Calculated properties

Formula & Symmetry & Case & Functional & Remark & Result \\
\hline
0.25 ML O(fcc)/Ir(111)-(2×2) & - & O atom (bonded to Mo, and to Ir of the surface) of intact adsorbed MoOCl4, θ = 0.98 nm⁻² & r2SCAN on r2SCAN+rVV10 geometries & at best metastable, as a reacted form is lower & ground-state Bader charge of O -0.81 e; Bader charge on core-ionised O, counting the hole's positive charge -0.61 e; core-hole-induced increase in the adsorbate's Bader electron count (overestimates CT) 0.86 \\
CH$_{3}$OH* → CH$_{2}$OH* + H* on Mo(110) precovered with 1.7 C$_{6}$H$_{6}$/nm² & - & 1.75 nm² surface supercell & optB88-vdW//rev-vdW-DF2 & the same calculation in rev-vdW-DF2 missed its lab check on clean surfaces' barriers & activation energy from the adsorbed reactant 0.75 eV; reverse reaction barrier with respect to separately adsorbed products 1.25 eV \\
wurtzite AlN & P6$_{3}$mc & Hf–vacancy complex ($\mathrm{Hf_{Al}}$–$\mathrm{V_{N}}$), energetically preferred configuration in each charge state & DFT-HSE06 & not checked against measurements & ΔE$_{f}$ (q = -1, E$_{F}$ = E$_{VBM}$) at a hydrostatic volume change ΔV/V$_{0}$ = -1.5% 138 meV; ΔE$_{f}$ (q = -1, E$_{F}$ = E$_{VBM}$) at a hydrostatic volume change ΔV/V$_{0}$ = +1.5% -143 meV; strain-induced shift in formation energy under -2% in-plane biaxial strain on (001), q = -1, E$_{F}$ = E$_{VBM}$ 393 meV; strain-induced shift in formation energy under +2% in-plane biaxial strain on (001), q = -1, E$_{F}$ = E$_{VBM}$ -532 meV; change in defect formation energy at -1% strain under uniaxial stress along [100] for charge state -1, most favorable orientation, Fermi level at the VBM 61 meV; change in defect formation energy at +1% strain under uniaxial stress along [100] for charge state -1, most favorable orientation, Fermi level at the VBM -130 meV \\
amorphous In-Ga-O with In:Ga = 2:1 & - & In atom (with a share of the trapped electrons; neighbours O at 2.17, 2.17, 2.24, 2.27 and 2.33 Å; H at 2.38 Å; nearest metal In at 3.09 Å; 1.96 Å from the defect) at an O vacancy holding one H (charge -1; as H on metal; the missing O was bonded to 2 In and 2 Ga; nearest metals In at 1.6 Å, In at 2.0 Å, Ga at 2.2 Å, Ga at 3.0 Å and Ga at 3.3 Å) & DFT-r2SCAN & such values missed their lab check, which had only other elements; a learned potential made the glass; it may ionize in a larger cell; metals trap two of the electrons, and in HSE06 such forms are almost never as stable as charge +1; includes a lasting rearrangement of the glass & C_Q(¹¹⁵In) 169 MHz; asymmetry parameter η of the electric field gradient tensor 0.72 \\
stibnite Sb$_{2}$S$_{3}$ & - & Mg dopant on a Sb site ($\mathrm{Mg_{Sb}}$), 4c Wyckoff site, 6 S neighbors at an average of 2.84 Å, chemical potentials referenced to the elemental phases (Δμ$_{i}$ = 0) & r2SCAN+rVV10 with HSE06 band edges & not checked against measurements & defect formation energy at mid-gap -2.10 eV; energetically most favorable charge state, Fermi level halfway between VBM and CBM -1 e \\
Mo_Si near the interface of monolayer MoS$_{2}$ capped with amorphous SiO$_{2}$ & - & 5.3 Å into the amorphous SiO2 from interface 2, at a site bonded to 4 O, Fermi level at the VBM of monolayer MoS2, against bcc Mo and Si & HISS & one site in one model; a hybrid's energy for a metal is a doubtful reference; not checked against measurements & defect formation energy in charge state +1 4.46 eV; defect formation energy in charge state 0 4.95 eV \\
tetragonal TiAl$_{3}$ & I4/mmm & (100) cleavage, D022, cut plane spacing 1.91 Å, mixed Ti+Al termination on both fracture surfaces & DFT-r2SCAN & r2SCAN probably overstates the clean faces' magnetism & cohesive stress at a rigid separation of 1.05 Å 22.2 GPa; cohesive stress at a rigid separation of 1.4 Å 16.4 GPa; cohesive stress at a rigid separation of 1.9 Å 8.30 GPa; cohesive stress at a rigid separation of 2.6 Å 2.65 GPa; cohesive stress at a rigid separation of 3.6 Å 0.71 GPa \\
Ca-Hf co-doped wurtzite AlN with 16.7% Ca and 16.7% Hf on the cation sites & - & (0001) thin film, -2% epitaxial strain, one Al$_{32}$Ca$_{8}$Hf$_{8}$N$_{48}$ SQS supercell, lowest unconstrained path found for ferroelectric switching of 48 f.u. & DFT-r2SCAN & not checked against measurements & transition-state energy for polarization switching, relative to the initial polar state 36.9 meV per formula unit \\
initially bare ZrN(100), after adsorbing 19.1 H per nm² & - & 0.84 nm² cell & r2SCAN+rVV10 & a rebuilt layer, which a real surface needn't reach; from a provisional projection & back-bond strength as mean ICOHP before modification, Zr–N bonds that stay intact at surface Zr bonding to 1 added H -3.44 eV; mean ICOHP of the intact Zr–N back bonds after modification, for surface Zr bonded to 1 added H -3.45 eV \\
hexagonal NbN & P$\bar{6}$m2 & Pt diffusion by exchange with a vacancy, N-site species + V_N pair, chemical-potential range cut off by elemental precipitation or spontaneous vacancies, stability against other compounds not imposed & PBEsol on r2SCAN geometries & the same calculation in r2SCAN missed its lab check; diffusion in real samples may be far faster & activation energy for diffusion including vacancy formation in the niobium-rich limit 4.53 eV; activation energy for diffusion including vacancy formation in the nitrogen-rich limit 7.19 eV \\
bare m-ZrO$_{2}$($\bar{1}$11) surface & - & N atom (bonded to 2 C and Zr, and to Zr of the surface; one of 2 alike) of intact adsorbed Zr(NMe2)4, θ = 0.75 nm⁻² & r2SCAN+rVV10 & at best metastable, as a reacted form is lower & nitrogen–carbon bond length 1.46 Å; nitrogen–zirconium bond length 2.25 Å; N–Zr(surf) bond length 2.31 Å; vertical position with respect to the top non-H surface atom prior to adsorption 1.4 Å \\
a Ge dangling bond (backed by two Si and one Ge) near the interface of SiO2 on relaxed Si0.5Ge0.5(001) & - & 0.9 Å into the Si0.5Ge0.5 from interface 1, total charge 0, reaction: Ge-H → bare Ge + H in a nearby bond & RPBE + transition-state theory with a kT/h prefactor & one path at one site in one model; the same calculation in HSE06 missed its lab check & log10(k$_{forward}$ [s⁻¹]), ZPE included, at 125 °C -10.4; log10(k$_{forward}$ [s⁻¹]), ZPE included, at 400 °C -0.6 \\
fivefold site on the (01$\bar{1}$2) surface of FeF$_{3}$ & - & reaction Fe* + 3 F* + Hacac(g) → Fe vacancy + FeF2(acac)(g) + HF(g) at a top Fe atom (originally bonded to 5 F), surface unit cell of 1.33 nm² & HSE06-D3(BJ)//r2SCAN+rVV10 & r2SCAN+rVV10 missed its lab check on which materials etch & ΔE$_{overall}$ per atom removed 3.36 eV \\
hydroxylated monoclinic HfO2(001), with 7.6 bridging OH per nm² & - & surface Hf atom (bonded to 6 O, and to Cl of the adsorbate; 1.2 Å below the adsorbate-free surface's top heavy atom) beside intact adsorbed Cl2, coverage 0.95 per nm² & r2SCAN ΔSCF on r2SCAN+rVV10 geometries & its lab check passed, but had no case like this; its calibration, in a metal, may not carry over; less sure for a transition metal in a compound & BE(Hf 4f7/2) relative to E$_{vac}$ of the surface prior to adsorption (single-line experimental calibration) 21.46 eV \\
Al(CH$_{3}$)$_{3}$_ad on the CoAl(110) facet terminated by both Al and Co and already bearing CO at a surface density of 6.6 nm⁻² & - & 0.91 nm² surface supercell & rev-vdW-DF2 & this method missed its lab check on clean surfaces; an adsorbed state may be short-lived; it may split as it lands; it binds differently on the clean surface & weakening of adsorption relative to the clean surface (positive if weaker) 0.69 eV \\
amorphous Ga-Zn oxide (Ga:Zn = 1:5) & - & O atom (bonded to 4 Zn; 2.93 Å from the defect) at interstitial H (charge -1; as a hydroxyl; nearest metals Zn at 2.4 Å, Zn at 2.5 Å, Zn at 2.5 Å, Zn at 2.8 Å and Zn at 3.1 Å) & HSE06 on r2SCAN geometries & such values missed their lab check; a learned potential made the glass; it may ionize in a larger cell; metals trap two of the electrons, and in HSE06 such forms are almost never as stable as charge +1 & C_Q(¹⁷O) 2.24 MHz \\